DFT results

DFT (r2SCAN) run on VSn2S6 (space group R-3, no. 148), two-dimensional crystal, N = 2 layers finished: density of states N(E) averaged over approximately E_F ± 0.2 eV = 0.292 states/eV per atom
DFT (r2SCAN) run on Au5Al(10-10) (space group P-62m, no. 189), d_slab = 17.2 Å finished: density of states N(E) averaged over approximately E_F ± 0.2 eV = 0.328 states/eV per atom